DFT results

Mo4Pt3Cu in Cmm2 by DFT (r2SCAN) -> calculated density 14.50 g/cc, mean nearest-neighbor separation 2.692 angstrom, a 5.407 angstrom, cell length b 8.909 angstrom, lattice constant c 4.911 angstrom, avg. NN distance at the Cu site (12 neighbors) 2.750 angstrom
ScAg2Si2 in I4/mmm, tetragonal by PET-OMat-S (machine-learned potential) -> mean atomic volume 17.7 Å³ per atom
Cs2CdH4 in I4/mmm by DFT (PBEsol) -> wavenumber of the lowest-lying optical phonon at the Brillouin zone centre (negative if imaginary) 37.94 cm⁻¹, orientationally averaged electronic relative permittivity εr,∞ 4.880, mean long-wavelength refractive index 2.209, birefringence Δn (ne − no) -0.231
Ni2In3 in P-3m1, trigonal, ε_[11-20] = +1.6%, uniaxial by MACE-MPA-0 (machine-learned potential) (remark: without LO-TO splitting) -> top zone-centre optical mode 193 cm⁻¹
CdGa4Sb4Te in R3m, rhombohedral by PET-OMat-S+D3(BJ) (machine-learned potential) -> mean atomic volume 29.9 Å³ per atom
Cu4Si in I4/m, tetragonal, ε_[001] = +2.25%, uniaxial by r2SCAN+rVV10 -> near-Fermi-level density of states (DOS, window half-width ≈ 0.2 eV) 0.253 states/eV per atom, elastic strain energy 2.125 meV per atom, σ (uniaxial, tension positive) 2.915 GPa
beta-BaHfP2O8, biaxially strained by +0.75% in the (0001) plane by DFT (r2SCAN) -> out-of-plane strain normal to (0001) -0.533 %
ordered Sn0.125Ge0.875 in I-42m, tetragonal by vdW-DF3-opt2 -> ΔHf 0.18 eV atom⁻¹
SiH in R-3m by CAM-B3LYP -> calculated energy gap 5.71 eV
TiMoAlN in P-6m2, hexagonal by DFT (r2SCAN) -> ΔHf -0.79 eV atom⁻¹
NbW in Imma, orthorhombic by r2SCAN+rVV10 -> mean atomic volume 16.6 Å³ per atom
BaSrAuGa in R3m, rhombohedral by DFT (PBEsol) -> ΔHf -0.53 eV atom⁻¹
ordered Sn0.5Ge2.5C in R3m, rhombohedral, biaxially strained by +0.75% in the (0001) plane by TM -> near-Fermi-level density of states (DOS, window half-width ≈ 0.2 eV) 0.088 states/eV per atom
Zr4PdAg in I422, tetragonal by EAM (force field) -> mean atomic volume 21.3 Å³ per atom
NaAgHgGeSSe3 in P1, triclinic by DFT (r2SCAN) (remark: doubtful) -> hole conductivity effective mass (directional harmonic mean) 1.084 m_e
CIN in R3m, rhombohedral, under 3 GPa pressure by HSE06+D3 -> calculated energy gap 5.30 eV
Si5C3 in I-42m by DFT (r2SCAN) -> ΔHf 0.04 eV atom⁻¹
Ag2ZnBr4 in I-4, tetragonal by DFT (r2SCAN) -> mean atomic volume 29.4 Å³ per atom
stannite-type Cu2ZnGeSe4, biaxially strained by -2% in the (001) plane by MACE-MPA-0 (machine-learned potential) -> elastic strain energy 3.741 meV per atom, average in-plane stress (σxx + σyy)/2 (tensile > 0) -1.335 GPa
CaAl2O4 in P6322 by MS2 -> ΔHf -3.11 eV atom⁻¹; vs measured: CaAl2O4 (orthorhombic): formation enthalpy = -2326 kJ/mol
TaMn2S6 in C2/m by hybrid DFT (HSE06) -> net magnetic moment μ 0.75 μ_B/atom
Ba2IrCu in R3m, rhombohedral, under 1 GPa pressure by PET-OMAD-S (machine-learned potential) -> mean atomic volume 31.8 Å³ per atom
RbPbSbCl6 in P312, trigonal, under 1 GPa pressure by DFT (r2SCAN) -> a 7.251 angstrom, lattice constant c 6.537 angstrom, calculated density 3.499 g/cc, mean nearest-neighbor separation 2.747 angstrom, shortest bond length from Sb to its first coordination sphere 2.662 angstrom, longest Sb–X distance (X = first-shell neighbor) 2.662 angstrom
CaCd3 in Pm-3m, on the lattice of CaIn3 by PBEsol+D3(BJ) -> near-Fermi-level density of states (DOS, window half-width ≈ 0.2 eV) 0.547 states/eV per atom, average electron speed at the Fermi level 8.104 10⁵ m/s
L12 Fe3Pt, biaxially strained by +2.4% in the (110) plane by MACE-MPA-0 (machine-learned potential) (remark: without LO-TO splitting) -> top zone-centre optical mode 216 cm⁻¹
ordered Sn2.5Ge0.5SiC in Cm, monoclinic by DFT (r2SCAN) -> calculated density 5.530 g/cc, mean nearest-neighbor separation 2.285 angstrom, a 20.54 angstrom, cell length b 3.973 angstrom, lattice constant c 5.707 angstrom, β (conventional cell) 105.8 °
AgAl4 in I4/mmm, tetragonal by DFT (PBEsol) -> wavenumber of the lowest-lying optical phonon at the Brillouin zone centre (negative if imaginary) 65.79 cm⁻¹
ordered In0.2Ga0.8Sb in R3m, rhombohedral, biaxially strained by +2.4% in the (0001) plane by PBE0 -> mean atomic volume 31.1 Å³ per atom
chalcopyrite Ga0.5Al0.5N, biaxially strained by -0.75% in the (001) plane by DD-r2SCANH -> calculated direct gap Eg,dir 4.925 eV
ScI3 in R-3, rhombohedral, biaxially strained by -3% in the (0001) plane by DFT (r2SCAN) -> calculated energy gap 2.10 eV
Ti3Hf in P63/mmc by DFT (PBEsol) -> mean atomic volume 18.0 Å³ per atom
1T-HfS2, under 1 GPa pressure by TASK -> calculated direct gap Eg,dir 2.655 eV